Calculated properties

At the r2SCAN level, SrAl₂S₄ (strontium thioaluminate) (I422, #97) shows a volume of 23.6 Å³/atom.
At the r2SCAN-L level, Al4N3P (P3m1) shows a volume of 12.4 Å³/atom.
According to PBEsol, CsCl-type titanium aluminide has a volume of 15.7 Å³/atom.
According to r2SCAN, BiSbO3 (Pna21) (-1.5% uniaxial strain along [100]) has an E(ε) − E(0) of 0.890 meV atom⁻¹ and a uniaxial stress (tension positive) of -1.051 GPa.